Computed values

Task: estimate the r²SCAN result for Sr₂Pt₄Ge₃As (space group P4̄m2).
Answer: electron occupation of the 4s subshell per arsenic atom 1.7, centroid of the occupied As 4s PDOS (EF = 0) -11.64 eV, electron occupation of the 4p subshell per arsenic atom 3.7 and centroid of the occupied As 4p PDOS (EF = 0) -4.16 eV

Q: What does r²SCAN give for CaPdAu₂ (space group R3̄m)?
A: The electron occupation of the 4d subshell per palladium atom is 9.6, the centroid of the occupied Pd 4d PDOS (EF = 0) is -2.52 eV, the electron occupation of the 5d subshell per gold atom is 9.7 and the centroid of the occupied Au 5d PDOS (EF = 0) is -4.85 eV.

Q: What does r²SCAN give for Sc2Mg2Ir4B (space group I4/mmm)?
A: The electron occupation of the 3d subshell per scandium atom is 1.8, the centroid of the occupied Sc 3d PDOS (EF = 0) is -2.82 eV, the electron occupation of the 5d subshell per iridium atom is 8.2, the centroid of the occupied Ir 5d PDOS (EF = 0) is -2.95 eV, the electron occupation of the 2p subshell per boron atom is 2.8 and the centroid of the occupied B 2p PDOS (EF = 0) is -5.16 eV.

Task: estimate the r2SCAN+U result for KV(HPO₃)₂ (space group Cmc2₁).
Answer: electron occupation of the 3p subshell per phosphorus atom 1.5, DOS-weighted average of E − E_VBM over occupied P 3p states -6.95 eV, electron occupation of the 2p subshell per oxygen atom 5.1 and DOS-weighted average of E − E_VBM over occupied O 2p states -4.45 eV

Task: estimate the r²SCAN result for ScRuPdIn (space group F4̄3m).
Answer: electron occupation of the 5s subshell per indium atom 1.1, centroid of the occupied In 5s PDOS (EF = 0) -6.53 eV, electron occupation of the 5p subshell per indium atom 2.2 and centroid of the occupied In 5p PDOS (EF = 0) -3.32 eV

Task: estimate the r2SCAN+rVV10 result for Yb(O₂)F₂ (space group C2/m).
Answer: electron occupation of the 2p subshell per fluorine atom 5.6 and DOS-weighted average of E − E_VBM over occupied F 2p states -4.90 eV

Q: What does r2SCAN+rVV10 give for Y₄PTe₂S (space group P2/m)?
A: The electron occupation of the 4d subshell per yttrium atom is 2.2, the electron occupation of the 3p subshell per phosphorus atom is 3.9, the centroid of the occupied P 3p PDOS (EF = 0) is -3.55 eV, the electron occupation of the 5s subshell per tellurium atom is 1.6, the centroid of the occupied Te 5s PDOS (EF = 0) is -12.43 eV and the electron occupation of the 5p subshell per tellurium atom is 4.6.

Task: estimate the r²SCAN result for KLuGe2O6 (space group C2/c).
Answer: electron occupation of the 3p subshell per potassium atom 6.0, DOS-weighted average of E − E_VBM over occupied K 3p states -10.88 eV, electron occupation of the 5d subshell per lutetium atom 1.2, DOS-weighted average of E − E_VBM over occupied Lu 5d states -2.59 eV, electron occupation of the 4f subshell per lutetium atom 14 and DOS-weighted average of E − E_VBM over occupied Lu 4f states -1.31 eV

Q: What does r2SCAN+rVV10 give for Tl₂GeBrCl₃ (space group I4mm)?
A: The electron occupation of the 4p subshell per bromine atom is 5.4, the DOS-weighted average of E − E_VBM over occupied Br 4p states is -2.86 eV, the electron occupation of the 3p subshell per chlorine atom is 5.4 and the DOS-weighted average of E − E_VBM over occupied Cl 3p states is -3.99 eV.

Task: estimate the r2SCAN+rVV10 result for Rb₂BaMgBi₂ (space group Pmc2₁).
Answer: electron occupation of the 6p subshell per bismuth atom 4.8 and DOS-weighted average of E − E_VBM over occupied Bi 6p states -1.08 eV

Task: estimate the r²SCAN result for Hf₄CuP (space group P4/mcc).
Answer: electron occupation of the 5d subshell per hafnium atom 3.1, centroid of the occupied Hf 5d PDOS (EF = 0) -1.82 eV, electron occupation of the 3d subshell per copper atom 9.6, centroid of the occupied Cu 3d PDOS (EF = 0) -3.67 eV, electron occupation of the 3p subshell per phosphorus atom 3.6 and centroid of the occupied P 3p PDOS (EF = 0) -4.65 eV

Q: What does r²SCAN give for Ba₃Pd₃Zn₂ (space group Cmcm)?
A: The electron occupation of the 5p subshell per barium atom is 6.0, the centroid of the occupied Ba 5p PDOS (EF = 0) is -13.98 eV, the electron occupation of the 4d subshell per palladium atom is 9.7, the centroid of the occupied Pd 4d PDOS (EF = 0) is -2.75 eV, the electron occupation of the 3d subshell per zinc atom is 10 and the centroid of the occupied Zn 3d PDOS (EF = 0) is -7.31 eV.

Task: estimate the r2SCAN+U+rVV10 result for V₂IBr₃ (space group C2/m).
Answer: electron occupation of the 3d subshell per vanadium atom 3.7, DOS-weighted average of E − E_VBM over occupied V 3d states -0.89 eV, electron occupation of the 5p subshell per iodine atom 5.4, DOS-weighted average of E − E_VBM over occupied I 5p states -2.54 eV, electron occupation of the 4p subshell per bromine atom 5.5 and DOS-weighted average of E − E_VBM over occupied Br 4p states -3.32 eV

Task: estimate the r2SCAN+rVV10 result for PdGeTeS₂ (space group C2/m).
Answer: electron occupation of the 4d subshell per palladium atom 9.1, DOS-weighted average of E − E_VBM over occupied Pd 4d states -2.40 eV, electron occupation of the 4s subshell per germanium atom 1.3, DOS-weighted average of E − E_VBM over occupied Ge 4s states -9.89 eV, electron occupation of the 4p subshell per germanium atom 2.2 and electron occupation of the 5s subshell per tellurium atom 1.8

Q: What does r²SCAN give for SrPt₂P (space group P6₂22)?
A: The electron occupation of the 5d subshell per platinum atom is 9.0, the centroid of the occupied Pt 5d PDOS (EF = 0) is -3.80 eV, the electron occupation of the 3p subshell per phosphorus atom is 3.8 and the centroid of the occupied P 3p PDOS (EF = 0) is -5.01 eV.

Task: estimate the r²SCAN result for Sc5TiCu6 (space group Immm).
Answer: electron occupation of the 3d subshell per scandium atom 2.0, centroid of the occupied Sc 3d PDOS (EF = 0) -1.93 eV, electron occupation of the 3d subshell per titanium atom 3.0, centroid of the occupied Ti 3d PDOS (EF = 0) -1.81 eV, electron occupation of the 3d subshell per copper atom 9.7 and centroid of the occupied Cu 3d PDOS (EF = 0) -3.45 eV

Q: What does r²SCAN give for ScCo₃Al₂ (space group P3̄m1)?
A: The electron occupation of the 3d subshell per scandium atom is 2.1, the centroid of the occupied Sc 3d PDOS (EF = 0) is -2.25 eV, the electron occupation of the 3d subshell per cobalt atom is 8.0, the centroid of the occupied Co 3d PDOS (EF = 0) is -1.62 eV, the electron occupation of the 3p subshell per aluminum atom is 2.4 and the centroid of the occupied Al 3p PDOS (EF = 0) is -3.41 eV.

Q: What does r²SCAN give for RhCuZnGa (space group F-43m)?
A: The electron occupation of the 4s subshell per gallium atom is 1.2, the centroid of the occupied Ga 4s PDOS (EF = 0) is -7.74 eV, the electron occupation of the 4p subshell per gallium atom is 2.7 and the centroid of the occupied Ga 4p PDOS (EF = 0) is -4.18 eV.

Task: estimate the r2SCAN+rVV10 result for C₁₆H₁₄N₄O₅ (space group P1̄).
Answer: electron occupation of the 2p subshell per carbon atom 2.7, DOS-weighted average of E − E_VBM over occupied C 2p states -5.16 eV, electron occupation of the 1s subshell per hydrogen atom 0.6, DOS-weighted average of E − E_VBM over occupied H 1s states -6.81 eV, electron occupation of the 2p subshell per oxygen atom 4.8 and DOS-weighted average of E − E_VBM over occupied O 2p states -4.34 eV

Q: What does r²SCAN give for YNi₄In (space group F4̄3m)?
A: The electron occupation of the 5p subshell per indium atom is 2.3 and the centroid of the occupied In 5p PDOS (EF = 0) is -3.61 eV.

Q: What does r2SCAN+rVV10 give for K₂Sm₂PaSe₆ (space group C2/m)?
A: The electron occupation of the 3p subshell per potassium atom is 6.0, the DOS-weighted average of E − E_VBM over occupied K 3p states is -14.61 eV, the electron occupation of the 5d subshell per samarium atom is 1.8, the electron occupation of the 6d subshell per protactinium atom is 2.4, the electron occupation of the 5f subshell per protactinium atom is 1.8 and the DOS-weighted average of E − E_VBM over occupied Pa 5f states is -1.05 eV.

Task: estimate the r2SCAN+U result for K₄CrO₄ (space group P1̄).
Answer: electron occupation of the 3p subshell per potassium atom 5.9, DOS-weighted average of E − E_VBM over occupied K 3p states -14.41 eV, electron occupation of the 3d subshell per chromium atom 4.0, DOS-weighted average of E − E_VBM over occupied Cr 3d states -3.57 eV, electron occupation of the 2p subshell per oxygen atom 5.1 and DOS-weighted average of E − E_VBM over occupied O 2p states -3.33 eV

Task: estimate the r2SCAN+rVV10 result for C₁₈H₁₄Cl₂N₂Pt (space group C2/c).
Answer: electron occupation of the 2p subshell per carbon atom 2.8, DOS-weighted average of E − E_VBM over occupied C 2p states -5.33 eV, electron occupation of the 3p subshell per chlorine atom 5.5 and DOS-weighted average of E − E_VBM over occupied Cl 3p states -2.23 eV

Q: What does r²SCAN give for Pd₃Au₄Bi (space group Immm)?
A: The electron occupation of the 6p subshell per bismuth atom is 3.1 and the centroid of the occupied Bi 6p PDOS (EF = 0) is -4.28 eV.